DFT results

ScF<sub>3</sub> [No. 221] | r2SCAN+rVV10 | lattice constant a: 4.022 Å; vs expt.: a = 4.011 Å (ReO3 type, 298 K)